| formula | space group | theory | E_f [eV atom⁻¹] |
|---|---|---|---|
| Ba2SbBSe5 | C2 | r²SCAN+rVV10 | -1.2 |
| AlSi | F-43m | DFT (r2SCAN) | 0.5 |
| NiCs2O4 | Pnma | r²SCAN+U | -0.9 |
| Sn6Mo2Sc | C222 | DFT (r2SCAN) | 0.0 |